Computed values

HSEsol run on Rb2CuTaS4 (Fddd, no. 70) finished: high-frequency dielectric constant = 3.82, frequency of the lowest-lying optic mode at the zone centre = 22 cm^-1, maximum phonon frequency ω_max at Γ (with NAC) = 449 cm^-1
r²SCAN run on LaBiO2I2 (P4mm) finished: high-frequency dielectric constant = 5.50, frequency of the lowest-lying optic mode at the zone centre = -20 cm^-1, maximum phonon frequency ω_max at Γ (with NAC) = 502 cm^-1
HSE06, on the structure from r2SCAN+U run on TaWO5 (P-1) finished: high-frequency dielectric constant = 6.75
HSE06 run on Sr3Mo2O9 (C2/c, no. 15) finished: high-frequency dielectric constant = 4.06, frequency of the lowest-lying optic mode at the zone centre = 25 cm^-1, maximum phonon frequency ω_max at Γ (with NAC) = 916 cm^-1
HSE06, on the structure from r2SCAN+U run on Li2MnTi3O8 (P31c, no. 159) finished: high-frequency dielectric constant = 4.30
r²SCAN run on SrCa2AlN3 (P21/c, no. 14) finished: high-frequency dielectric constant = 5.38, frequency of the lowest-lying optic mode at the zone centre = 75 cm^-1, maximum phonon frequency ω_max at Γ (with NAC) = 709 cm^-1, frequency of the softest polar mode = 75 cm^-1, zero-frequency birefringence = 0.262
r2SCANh run on CuGaSnS4 (I-4) finished: high-frequency dielectric constant = 6.39, frequency of the lowest-lying optic mode at the zone centre = 89 cm^-1, maximum phonon frequency ω_max at Γ (with NAC) = 387 cm^-1
r²SCAN run on zinc-blende ZnS (F-43m) finished: high-frequency dielectric constant = 5.43, frequency of the lowest-lying optic mode at the zone centre = 273 cm^-1, maximum phonon frequency ω_max at Γ (with NAC) = 342 cm^-1; vs experiment: electronic permittivity 5.14 (zincblende)
r2SCAN0 run on spinel CdAl2O4 finished: high-frequency dielectric constant = 3.18, frequency of the lowest-lying optic mode at the zone centre = 146 cm^-1, maximum phonon frequency ω_max at Γ (with NAC) = 822 cm^-1
r²SCAN run on ZnGa2GeN4 (I-42m) finished: high-frequency dielectric constant = 5.56, frequency of the lowest-lying optic mode at the zone centre = 181 cm^-1, maximum phonon frequency ω_max at Γ (with NAC) = 785 cm^-1, mean wavenumber of the polar vibrational modes = 519 cm^-1
r²SCAN run on ZrSi2O6 (C2/c) finished: high-frequency dielectric constant = 2.99, frequency of the lowest-lying optic mode at the zone centre = 97 cm^-1, maximum phonon frequency ω_max at Γ (with NAC) = 1185 cm^-1, mean wavenumber of the polar vibrational modes = 326 cm^-1
PBE0 run on alpha-CsCl finished: high-frequency dielectric constant = 2.63, frequency of the lowest-lying optic mode at the zone centre = 81 cm^-1, maximum phonon frequency ω_max at Γ (with NAC) = 150 cm^-1; vs experiment: electronic permittivity 2.69